DFT results

Q: What does r2SCAN-D4//ωB97X-D3(BJ) give for the gas-phase dissociation ZnCl2(py) → ZnCl(py) + Cl (py: pyridine) (remark: not checked against measurements)?
A: The bond dissociation energy at 0 K is 4.71 eV.

Task: estimate the RPBE//rev-vdW-DF2 result for cyclo[CCCH2CH2CHCHCH2CH]* + * → cyclo[CCCH2CH2CCHCH2CH]* + H* over Rh(211).
Answer: activation barrier from the adsorbed reactant 0.94 eV

Q: What does r2SCAN+rVV10 on r2SCAN geometries give for cleavage through a sheet of Pb on Cu sites in the (111) plane of Cu in Fm-3m (4.52 Pb per nm² or 1 per 4 primitive cells of the plane, neutral cell, cut between atomic planes 2.06 Å apart) (remark: the same calculation in r2SCAN missed its lab check)?
A: The change in the relaxed work of separation per Pb atom (its segregation energy from the crystal to the new surface, negative if it embrittles) is -2.59 eV and the relative change in the relaxed work of separation (from the pure crystal's) is -50.4 %.

Task: estimate the r²SCAN result for TiN in Fm-3m (under a constant hydrostatic pressure of 4 GPa, in shear on (110) along [1-10], other stresses relaxed, stress and strain counted from the hydrostatic state) (remark: not checked against measurements; in r2SCAN an instability sets in before the peak).
Answer: ideal shear strength (first peak of the true stress) 33.4 GPa and engineering shear strain at the peak stress 21 %

Q: What does B2GP-PLYP-D3(BJ)//ωB97X-D3(BJ) give for the gas-phase dissociative ionization e⁻ + CBr3I → CBr3⁺ + I + 2 e⁻ (remark: this method's mean absolute error is over its lab check's limit)?
A: The thermochemical threshold energy at 0 K is 9.43 eV.

Q: What does LAK + Boltzmann transport with a constant mean free path give for LiLaBi2 in P4/nmm (r2SCAN structure) (remark: not checked against measurements; without dispersion, so weakly bound layers or chains may lie too far apart)?
A: The transverse orbital magnetoresistance Δρ/ρ (averaged over three axes, with field times mean free path at 100 T nm) is 2.6 %, the transverse orbital magnetoresistance Δρ/ρ (averaged over three axes, with field times mean free path at 1000 T nm) is 68 %, the longitudinal orbital magnetoresistance Δρ/ρ (averaged over three axes, with field times mean free path at 100 T nm) is 1.5 % and the longitudinal orbital magnetoresistance Δρ/ρ (averaged over three axes, with field times mean free path at 1000 T nm) is 26 %.

Q: What does PBE0-D3(BJ)/SMD//B3LYP-D4 give for the B(OH)2-OSi(OH)3 + H3PO4 reaction in water (B–O cleavage, borosilicate glass cluster model) (2 further explicit waters, etchant at 1 mol/L, associative path) (remark: this method missed its lab check)?
A: The Gibbs energy barrier at 25 °C (largest rise from the reactants or any minimum reached first) is 52.3 kJ/mol and the log10 of the Eyring rate per bond in s⁻¹ (25 °C, 1 mol/L of etchant) is 3.6.

Q: What does GGA-PBEsol give for sphalerite-structure AlN:Y (50 at.% of cations) (stress-free, one quasi-random Al24Y24N48 cell) (remark: not checked against measurements)?
A: The energy relative to the wurtzite phase is 155.4 meV per formula unit.

Q: What does PBEsol + Boltzmann transport with a constant mean free path give for NbNiP2 in Pnma (r2SCAN structure, axes b < a < c) (remark: the same calculation in r2SCAN missed its lab check)?
A: The ordinary weak-field Hall coefficient at 295 K (negative if electron-like) (field along a) is 10.5 ×10⁻¹⁰ m³/C, the ordinary weak-field Hall coefficient at 295 K (negative if electron-like) (field along b) is 1.27 ×10⁻¹⁰ m³/C, the ordinary weak-field Hall coefficient at 295 K (negative if electron-like) (field along c) is 0.509 ×10⁻¹⁰ m³/C and the ordinary weak-field Hall coefficient at 295 K (negative if electron-like) (averaged over directions) is 4.08 ×10⁻¹⁰ m³/C.

Q: What does LDA on r2SCAN+rVV10 geometries give for the Mo/o-Hf0.5Zr0.5O2/Mo stack in short circuit ((001)-oriented Pca2_1 film, (110)-oriented metal) (8 cation planes thick, ordered alloy, bcc Mo strained to fit the film, abrupt single-domain model, polarization counted from cubic fluorite, with 1 O removed for each outermost cation at its top interface, at the top electrode) (remark: the same calculation in r2SCAN+rVV10 missed its lab check; includes any change in the interface's bonding)?
A: The change in the electron barrier on polarization switching (pointing away from the electrode minus toward it) is 0.78 eV.

Q: What does HSE06 on r2SCAN geometries give for an O atom (bonded to 2 In and 2 Zn; 3.42 Å from the defect) at interstitial H (charge -1; as a hydroxyl; nearest metals In at 2.6 Å, Zn at 2.7 Å, In at 2.8 Å, Zn at 2.8 Å and Zn at 2.9 Å) in amorphous oxide of In and Zn in the atomic ratio 1:2 (remark: such values missed their lab check; a learned potential made the glass; metals trap two of the electrons, and in HSE06 such forms are almost never as stable as charge +1; includes a lasting rearrangement of the glass)?
A: The quadrupole coupling C_Q of ¹⁷O is 2.08 MHz.

Task: estimate the B2GP-PLYP-D3(BJ)//ωB97X-D3(BJ) result for the gas-phase dissociative electron attachment e⁻ + Ga(allyl)3 → Ga(allyl)2 + allyl⁻ (remark: not checked against measurements).
Answer: thermochemical threshold energy at 0 K 2.01 eV

Task: estimate the r2SCAN-D4//ωB97X-D3(BJ) result for the gas-phase dissociative ionization e⁻ + ZnMeBr → ZnBr⁺ + CH3 + 2 e⁻ (remark: not checked against measurements).
Answer: thermochemical threshold energy at 0 K 11.83 eV

Task: estimate the r2SCAN+rVV10 result for polar orthorhombic (Pca21) ZrO2 with La on 6.25% of the cation sites, Ce on 3.12% of the cation sites and compensating vacancies on 1.56% of the O sites (stress-free, one quasi-random Zr29La2CeO63 cell).
Answer: mean Born effective charge of La 4.31 e, mean Born effective charge of Zr 5.37 e, mean Born effective charge of Ce 5.48 e and mean Born effective charge of O -2.70 e

Task: estimate the r2SCAN+rVV10 result for gaseous GaF2(C2H5).
Answer: dimerisation energy (per dimer, negative if bound) -1.93 eV

Task: estimate the r²SCAN result for a free-standing 0.44 nm thick (0001) film of TaSi2 in P6222 (2 atomic layers) (remark: not checked against measurements).
Answer: excess energy over the bulk crystal (0 K) 0.946 eV/atom and excess energy per nominal surface area (0 K) 2.30 J/m²